First-principles data

[rVV10] trigonal Nb3SnS8 [No. 164]: N(E) within ~0.4 eV of EF = 0.458 states/eV per atom, modulus of rigidity (Hill average) = 26.81 GPa, VRH Young's modulus = 65.56 GPa, C11 = 127.5 GPa, C12 = 19.93 GPa, C13 = 13.81 GPa